## SrIrRh2Ga4 (R-3m, rhombohedral)
BLYP results
remark: doubtful: it includes the strain energy of another functional's geometry
formation energy per atom: -0.45 eV/atom

## W2Mo4RuIr (Pmmm, orthorhombic)
HSE06 results
formation energy per atom: 0.02 eV/atom

## CaZn2Sn2 (I4/mmm, tetragonal)
PBEsol results
formation energy per atom: -0.30 eV/atom

## ZrAuGa (Pnma, orthorhombic)
PBEsol results
formation energy per atom: -0.68 eV/atom

## Ba3O2 (I4_1md, tetragonal)
TM results
remark: doubtful: it includes the strain energy of another functional's geometry
formation energy per atom: -2.04 eV/atom

## Pb2SeTe (Imma, orthorhombic)
vdW-DF2 results
formation energy per atom: -0.54 eV/atom

## V7Si (I4/mmm, tetragonal)
LDA results
remark: doubtful: it includes the strain energy of another functional's geometry
formation energy per atom: -0.15 eV/atom

## TaCo2B4 (Immm)
optB86b-vdW results
remark: doubtful: it includes the strain energy of another functional's geometry
formation energy per atom: -0.54 eV/atom

## Ba3CaSr4Cd8 (R3m, rhombohedral)
SOGGA11 results
remark: doubtful: it includes the strain energy of another functional's geometry
formation energy per atom: -0.24 eV/atom

## Ti2NbSi2 (P4/mbm)
LDA results
remark: doubtful: it includes the strain energy of another functional's geometry
formation energy per atom: -0.83 eV/atom

## K2PbSeTe (P21/m)
LDA results
remark: doubtful: it includes the strain energy of another functional's geometry
formation energy per atom: -0.79 eV/atom

## Ti2Bi (I4/mmm, tetragonal)
PET-MAD-S 1.6 (machine-learned potential) results
formation energy per atom: -0.21 eV/atom

## BaZnSe2 (P4_2/m, tetragonal)
PBEsol results
formation energy per atom: -1.27 eV/atom

## Sr2ZnHg2Al (P-6m2, hexagonal)
HSE06 results
remark: doubtful: it includes the strain energy of another functional's geometry
formation energy per atom: -0.40 eV/atom

## PbSnS2 (Pmmn, orthorhombic)
r²SCAN results
remark: doubtful: it includes the strain energy of another functional's geometry
formation energy per atom: -0.53 eV/atom

## YLuInSc3Pd6 (Imm2, orthorhombic)
optPBE-vdW results
formation energy per atom: -0.86 eV/atom

## AuCu4Mg3Zn (Fmm2, orthorhombic)
SevenNet-l3i5 (machine-learned potential) results
formation energy per atom: -0.16 eV/atom

## Zr5IrGa2 (I4/mmm, tetragonal)
mBEEF results
remark: doubtful: it includes the strain energy of another functional's geometry
formation energy per atom: -0.49 eV/atom

## Sr2ZnP2 (Ibam, orthorhombic)
AM05 results
remark: doubtful: it includes the strain energy of another functional's geometry
formation energy per atom: -0.99 eV/atom

## MgRuNiAl (F-43m, cubic)
r²SCAN results
formation energy per atom: -0.40 eV/atom

## Sr2CuSi (R3m, rhombohedral)
MS-B86bl results
remark: doubtful: it includes the strain energy of another functional's geometry
formation energy per atom: -0.27 eV/atom

## CuHg2AlTe4 (Pmn2_1, orthorhombic)
r²SCAN results
formation energy per atom: -0.30 eV/atom

## LaIrSb (P-62m, hexagonal)
HSE06 results
remark: doubtful: it includes the strain energy of another functional's geometry
formation energy per atom: -0.99 eV/atom

## HfNb2Sb (Cmcm)
AM05 results
remark: doubtful: it includes the strain energy of another functional's geometry
formation energy per atom: -0.29 eV/atom

## Nb2RhS6 (C2/m, monoclinic)
r2SCAN+SOC results
remark: doubtful: it includes the strain energy of another functional's geometry
formation energy per atom: -0.98 eV/atom

## Ta5Nb4Pd (P4/mmm, tetragonal)
PBEsol results
formation energy per atom: -0.06 eV/atom

## PrAuAl (Pnma, orthorhombic)
PET-OMat-S (machine-learned potential) results
formation energy per atom: -0.75 eV/atom

## Ba5Mg (P4/mmm, tetragonal)
AM05 results
remark: doubtful: it includes the strain energy of another functional's geometry
formation energy per atom: 0.18 eV/atom

## V5Cu (Cmmm, orthorhombic)
HSE06 results
remark: doubtful: it includes the strain energy of another functional's geometry
formation energy per atom: 0.07 eV/atom

## Zr2NbCo4Ge4 (Imm2, orthorhombic)
PBEsol results
formation energy per atom: -0.63 eV/atom

## Cu2Nb8O21 (C2/m, monoclinic)
HSE06 results
formation energy per atom: -2.50 eV/atom

## Cs3F2Cl (P-3m1, trigonal)
r2SCAN+rVV10 results
formation energy per atom: -2.70 eV/atom